DFT results

According to RPBE + harmonic transition-state theory on rescaled rev-vdW-DF2 geometries and vibrations, inward transport of atomic fluorine at the IrSi (011) facet terminated by silicon (b < a < c setting, least strongly bound atom of a 5.1 nm⁻² F adlayer (4/cell), the rest staying adsorbed, lowest-energy site ≤ 2.15 Å deep → lowest-energy site 2.15–4.3 Å deep) (remark: not checked against measurements; a host atom moved far off its site; a whole plane shifted sideways, so it may depend on the slab's size) has a common logarithm of the first-order rate constant (s⁻¹) at 200 °C of -3.6, a common logarithm of the first-order rate constant (s⁻¹) at 300 °C of -0.8 and a common logarithm of the first-order rate constant (s⁻¹) at 400 °C of 1.1. According to PBEsol, the band of the N-C stretch of C bonded to two C and N (mixed with the C-C stretch of CH bonded to two C; one mode per cell) at the reacting site after the step aniline → NHPh* + H* (aniline dissociates at a bond to H) on pristine Cu(111) slab (0.9 nm² per periodic cell) (remark: such values missed their lab check in r2SCAN+rVV10; the product may have lower forms) has an ω_harm of 1224 cm⁻¹. At the HSE06 level, an O vacancy near the interface of m-HfO2(001) on a-SiO2 (6.0 Å into the amorphous SiO2 from interface 1, total charge 0, reaction: Si-Si + HF → Si-F + H-Si) (remark: one path at one site in one model; not checked against measurements) shows an initial-state energy relative to the isolated neutral site and gas-phase HF of -0.11 eV, an apparent reaction barrier measured from the isolated neutral site and gaseous HF of 1.80 eV and a final-state energy, EFS, with the bare neutral site and HF in the gas phase as the energy zero of -1.04 eV. At the LAK ΔSCF on r2SCAN geometries level, an O atom (of a hydroxyl; neighbours In at 2.11 Å (which has 6 O), In at 2.29 Å (6 O), In at 2.38 Å (6 O); H at 0.980 Å; 0.98 Å from the defect) at interstitial H (charge +1; as a hydroxyl; nearest metals In at 2.4 Å, In at 2.6 Å, In at 2.7 Å, Ga at 2.8 Å and Ga at 2.8 Å) in a-In–Ga–Zn–O with cation ratio In:Ga:Zn = 4:1:1 (remark: a learned potential made the glass; includes a lasting rearrangement of the glass; without the cell's charged background, about 0.2 eV higher per unit of positive charge) shows a ΔEB(O 1s) with respect to the pristine-film O average of 1.26 eV. According to HSE06 on r2SCAN geometries, an O atom (bonded to 3 In; 3.57 Å from the defect) at an O vacancy holding one H (charge -1; as H on metal; the missing O was bonded to 2 In and 2 Zn; nearest metals In at 1.6 Å, In at 2.0 Å, Zn at 2.1 Å, Zn at 3.2 Å and Zn at 3.5 Å) in a-In–Ga–Zn–O with cation ratio In:Ga:Zn = 5:1:3 (remark: such values missed their lab check; a learned potential made the glass; metals trap two of the electrons, and in HSE06 such forms are almost never as stable as charge +1) has a C_Q(¹⁷O) of 4.78 MHz. At the r2SCAN level, interstitial O near the interface of SiO2 on Si0.75Ge0.25(001) strained to Si (2.4 Å inside a-SiO2 from interface 1, Si coordination number 2 (q = 0) and 2 (q = -2)) (remark: one site in one model; shallow levels aren't counted; the defect moves or rebonds away from this site; its depth differs with its charge) shows a most stable defect charge state with the Fermi energy at the valence-band maximum of Si0.75Ge0.25 of -1 e and a most stable defect charge when the Fermi energy is at the bottom of the Si0.75Ge0.25 conduction band of -2 e. At the r2SCAN-D4//ωB97X-D3(BJ) level, the gas-phase dissociative electron attachment e⁻ + NbCl5(PMe3) → NbCl4(PMe3) + Cl⁻ (remark: not checked against measurements) shows a reaction threshold energy from thermochemistry at 0 K of -0.40 eV. According to r2SCAN+rVV10, N adatom on a bare NiO(100) slab (adsorbate loading of 0.73 per nm²) (remark: no Hubbard U; a bond of the surface opens) has a surface preparation energy (distortion to the adsorption geometry) of 2.29 eV, an interaction energy of the strained adsorbate and surface in the distortion/interaction analysis of -4.77 eV, a non-local van der Waals contribution to the adsorption energy of -0.13 eV, a ΔE_ZPE on adsorption of 0.12 eV and a highest harmonic wavenumber of the adsorbate of 1133 cm⁻¹. According to HSE06 ΔSCF on r2SCAN+rVV10 geometries, a C atom (in C2H6In; bonded to 3 H and In; one of 2 alike) of the adsorbed product of the step O-H* + InMe3 → O-InMe2* + CH4 on hydroxylated monoclinic HfO2(-111) surface (2.3 terminal OH/nm², 2.3 bridging OH/nm²) (coverage = 0.76/nm2) (remark: its lab check passed, but had no case like this; the product may have lower forms) has a C 1s binding energy (referenced to the vacuum level of the adsorbate-free surface, calibrated to one measured line) of 288.91 eV. According to HSE06 on r2SCAN geometries, an O atom (bonded to 2 Ga and 1 Zn; 3.34 Å from the defect) at an O vacancy (charge 0; the missing O was bonded to 1 In, 1 Ga and 2 Zn; nearest metals Zn at 1.7 Å, In at 1.7 Å, Zn at 1.8 Å, Ga at 2.4 Å and Ga at 3.6 Å) in a-In–Ga–Zn–O with cation ratio In:Ga:Zn = 1:4:1 (remark: such values missed their lab check; a learned potential made the glass; the sign means little, as η is near 1) has a C_Q(¹⁷O) of -3.80 MHz. According to r2SCAN ΔSCF on r2SCAN+rVV10 geometries, an N atom (in C4H10N; bonded to 2 C, and to Si of the surface) of reacted Ta(NtBu)(NEt2)3 (split into C12H29N3Ta (on Si) and C4H10N (on Si)) on clean Si(100)-p(2×2) with buckled dimers (coverage = 0.42/nm2) (remark: its lab check passed, but had no case like this; other products may be lower) has a N 1s binding energy (referenced to the vacuum level of the adsorbate-free surface, calibrated to one measured line) of 402.72 eV. According to PBEsol ΔSCF on r2SCAN+rVV10 geometries, a C atom (in C2H5; bonded to 3 H and C, and to Co of the surface) of the adsorbed product of the step ZnEt2 → ZnEt* + Et* on bare Co(0001) (coverage 1.19 per nm²) (remark: not checked against measurements; the product may have lower forms) has a C 1s core-level shift vs. C bonded to 3 H and C in gaseous DEZ (adsorbate-free surface work function added) of -0.71 eV. At the LAK on r2SCAN geometries level, a Ga atom (bonded to 6 O at 1.92 to 2.15 Å) in amorphous form of Ga2O3 (quenched sample no. 7, free of defects) (remark: such values missed their lab check; a learned potential made the glass) shows a ⁷¹Ga quadrupole coupling constant (C_Q) of 18.8 MHz. According to RPBE//r2SCAN+rVV10, the reaction O-Ta(NMe2)4* + H2O → O-Ta(NMe2)3(OH)* + HNMe2 (co-reactant's ligand exchange; following O-H* + Ta(NMe2)5 → O-Ta(NMe2)4* + HNMe2; the grafted Ta is bonded to one O and one OH of the surface) on amorphous Ta2O5 with 4.7 OH/nm² (in-plane supercell area 1.27 nm²) (remark: not checked against measurements; one patch of a glass that a learned potential made) has an E_ads before reaction (negative = bound) of 0.55 eV, an E(separated products) − E(separated reactants) of -0.39 eV, a reaction energy ΔE, separated reactants → separated products, at the most favorable site found of -1.44 eV, an E_rxn with the gaseous product still adsorbed, relative to the separated reactants of -0.09 eV and an energy needed to release the adsorbed product into the gas phase of -0.30 eV. At the RPBE//rev-vdW-DF2 level, N2O on Mo(110) with 3.6 preadsorbed PF3 per nm² (slab cell with a surface area of 1.12 nm²) (remark: the same calculation in rev-vdW-DF2 missed its lab check on clean surfaces; an adsorbed state may be short-lived; only a state on top of the layer, and a chemisorbed one may have been missed; it may split as it lands) shows an energy of adsorption (negative = exothermic) of -0.02 eV. According to RPBE on r2SCAN geometries, Nb impurity in W2C (space group P-31m) (element-rich limits at μi = μi(pure element) or where a vacancy formation energy reaches zero, other compounds neglected) (remark: not checked against measurements) has an activation energy for interstitial diffusion at equilibrium under W-rich conditions, referenced to the most stable site of 7.97 eV and an activation energy for interstitial diffusion at equilibrium under C-rich conditions, referenced to the most stable site of 8.02 eV. At the RPBE//rev-vdW-DF2 level, Al(CH3CH(CH2)CH3)F2 adsorbed on Al-terminated D023-ZrAl3(110) (remark: the same calculation in rev-vdW-DF2 missed its lab check on binding energies) shows a free energy of adsorption with harmonic vibrational contributions at 200 °C and 10 Pa of 0.12 eV, a free energy of adsorption with harmonic vibrational contributions at 300 °C and 10 Pa of 0.41 eV and a free energy of adsorption with harmonic vibrational contributions at 400 °C and 10 Pa of 0.69 eV. At the r2SCAN+rVV10//rev-vdW-DF2 level, the reaction ScCp2Cl* → ScCp2* + Cl* on Sc/Si-terminated ScSi(010) (axes c < a < b) (remark: this method puts whole depositions too far uphill) shows a reaction energy with each species adsorbed separately of -0.07 eV. At the RPBE//r2SCAN+rVV10 level, the reaction Co* + 2 Cl* + HI(g) → CoClI(g) + HCl(g) at the added Co atom (originally bonded to 4 Cl) on CoCl2(10-14) with one added CoCl2 unit (1.49 nm² cell) (remark: r2SCAN+rVV10 missed its lab check on which materials etch; its electronic state is in doubt) shows an overall reaction energy per removed atom of 0.13 eV. According to r2SCAN, Si3Ge (P-4m2) with V on 2.08% of the Si sites (7.5×10²⁰ cm⁻³) (ordered alloy, periodic array of neutral dopants, site beside 2 Si and 2 Ge, at the undoped r2SCAN lattice, site symmetry mm2, no spin-orbit coupling) (remark: not checked against measurements; another form is close in energy, and other methods may prefer it) has a change in VBM energy due to doping, with the host atom cores as reference of -0.173 eV, an unfolded weight at the valence band edge Ev of 78 %, a vanadium character of the valence band edge of 14 %, a minority-spin VBM minus majority-spin VBM of 0.129 eV, a CBM shift upon doping, with host-core alignment of 0.079 eV and a conduction-band-edge spectral weight after doping of 88 %. At the ωB97X-D3(BJ) level, the gas-phase oxidative addition of PH3 to RhCl(PF3) to form RhH(PH2)Cl(PF3) shows a ΔS‡ for the triplet channel referenced to the isolated reactants (T = 298 K, p = 1 bar) of -138.9 J/(mol K) and a zero-point energy contribution to the activation enthalpy relative to the separated reactants on the triplet pathway of 0.1 kJ mol⁻¹. At the LC-ωPBE-D3(BJ)/SMD//B3LYP-D4 level, the aqueous cleavage of the Si-O bond of Si(OH)F2-OSi(OH)3 (a cluster model of SiO2) by H2F3⁻ (3 further explicit waters, etchant at 1 mol/L, associative path) (remark: this method missed its lab check) shows an effective activation Gibbs energy at 25 °C (maximum rise above the lowest preceding minimum, reactants included) of 30.4 kJ mol⁻¹ and a decadic logarithm of the Eyring–Polanyi rate per bond in s⁻¹ at 25 °C with etchant at 1 mol dm⁻³ of 7.5. At the r2SCAN+rVV10 level, BCl3 adsorbed on H-terminated diamond(111) (one H per surface C) (molecular adsorption, coverage 1.14 nm⁻²) shows a Bader net charge on the adsorbed molecule or its fragments of -0.01 e and a change in vacuum level on adsorption of -0.03 eV. According to harmonic transition-state theory on r2SCAN+rVV10//rev-vdW-DF2, the reaction Ni(CH2CHCH2)(Cp)* → Ni(cyclo[CCHCHCHCH])(CH2CHCH2)* + H* on Ni/Si-terminated NiSi(111) precovered with 2.6 H per nm² (1.16 nm² cell) (remark: the same calculation in rev-vdW-DF2 missed its lab check on clean surfaces' barriers; the layer rearranges into a higher form than its reference, and a lower one may exist; may be too fast, as any rise to the separated fragments isn't counted) has a log10(k1/s⁻¹), forward step, T = 200 °C of 5.0, a log10(k1/s⁻¹), forward step, T = 300 °C of 6.5 and a log10(k1/s⁻¹), forward step, T = 400 °C of 7.6.